Calculated properties

Crystal & Symmetry & Method & Elastic tensor component C11 [GPa] & Elastic tensor component C12 [GPa] & Elastic tensor component C13 [GPa] & Elastic tensor component C33 [GPa] & Elastic tensor component C44 [GPa] \\
\hline
Y2Ir9B6 (yttrium iridium boride) & P6/mmm & r²SCAN & 423 & 167 & 151 & 541 & 132 \\